DFT results

RbLiCrO4 (space group P31c), electrons / HSE06 + SOC (remark: The electrons are so heavy that they may hop rather than move in bands, which the calculation assumes) / Seebeck coefficient at 600 K (doping 1e+18 per cm³) -847 μV/K / Seebeck coefficient at 600 K (doping 1e+19 per cm³) -649 μV/K / Seebeck coefficient at 600 K (doping 1e+20 per cm³) -450 μV/K / Seebeck coefficient at 600 K (doping 1e+21 per cm³) -251 μV/K